When monoclinic ThTa2O7 in C2/m, No. 12 is calculated with r2SCAN, the electron density of states mass is 2.0 m_e, the effective density of conduction states at 300 K is 7e+19 per cm³, the distance to the next conduction band is 0.29 eV, the hole mass is 1.6 m_e, the hole density of states mass is 2.4 m_e and the effective density of valence states at 300 K is 9.6e+19 per cm³. When hexagonal ytterbium dihydride in P63/mmc, No. 194 is calculated with r2SCAN, the elastic constant (C11) is 129 GPa, the elastic constant (C12) is 65.9 GPa, the elastic constant (C13) is 29.1 GPa, the elastic constant (C33) is 96.8 GPa and the elastic constant (C44) is 51.5 GPa. When tetragonal Ra2MnGe2O7 in P-421m, No. 113 is calculated with r2SCAN+U, the magnetic moment is 0.00 μB per atom. When Sc8CTe3S3 in R-3m is calculated with r2SCAN, the mean interband ε2 from 800 to 2500 nm is 21. We ran r2SCAN+U on orthorhombic FeCr4F12 in Immm, No. 71 and found that its nearest neighbours (Cr–F) is 1.92 Å and its nearest neighbours (Fe–F) is 2.20 Å. When triclinic Mn2H2I7 in P1, No. 1 is calculated with r2SCAN+U+rVV10, the nearest neighbours (H–I) is 1.64 Å and the nearest neighbours (Mn–I) is 2.72 Å. When Fr2CuNbS4 in Fddd is calculated with r2SCAN+rVV10, the quadrupole coupling size (S) is 6.35 MHz and the highest NQR line (S) is 3.29 MHz. When trigonal SrMgCu2Si2 in P-3m1, No. 164 is calculated with r2SCAN, the states at the Fermi level per eV per atom of its element (Sr 4d) is 0.53, the states at the Fermi level per eV per atom of its element (Cu 3d) is 0.14 and the states at the Fermi level per eV per atom of its element (Si 3p) is 0.62. When tetragonal HfTiZn in I4mm, No. 107 is calculated with r2SCAN, the field gradient Vzz (Hf) is 3.05 ×10²¹ V/m², the field gradient's asymmetry (Hf) is 0.00, the quadrupole coupling size (Hf) is 249 MHz, the highest NQR line (Hf) is 53.3 MHz, the field gradient Vzz (Ti) is 0.15 ×10²¹ V/m² and the field gradient's asymmetry (Ti) is 0.00. When Ca3MgAg4 in P4/mmm is calculated with r2SCAN, the volume is 23.4 Å³ per atom. We ran r2SCAN+rVV10 on monoclinic CsNaRuCl6 in C2, No. 5 and found that its volume is 31.9 Å³ per atom. We ran r2SCAN on the 193Ir Mössbauer spectrum of K2LuIrO6 in Fm-3m and found that its isomer shift against Ir metal (Ir) is 1.54 mm/s.